- cubic AlZr₃ (Pm3̄m), one excess Zr atom, in an Al site, the original Al pushed off it: PBEsol + dilute-defect thermodynamics (remark: not checked against measurements; a host atom left its site as it relaxed) effective defect formation energy in the stoichiometric compound at low temperature 4.46 eV